r2SCAN+rVV10 predicts that a slab model of the orthorhombic Pca21 Hf₀.₅Zr₀.₅O₂ (101) surface (free-standing, 8 cation layers) (polar axis c, Hf and Zr in alternate planes, with 1 × (O added as a peroxide) on each face per 37 Å² cell) (remark: not checked against measurements; it may have no barrier to the lower form; only metastable) has an effective coordination number (ECoN) of cation layer 7 from the positive polar face of 6.0 and an effective coordination number (ECoN) of cation layer 8 from the positive polar face of 5.8.